Computed values

Q: What does r²SCAN give for Si: silicon with 1 B and 1 Sb added, and 4 Si removed, structure 533a60?
A: The energy relative to the initial configuration is -2.15 eV.

Q: What does PBEsol give for HfO2: monoclinic HfO2 with 1 F, 1 La and 1 O added, and 1 Hf removed, in charge state −2, structure 14f422?
A: The energy relative to the initial configuration is 0.59 eV.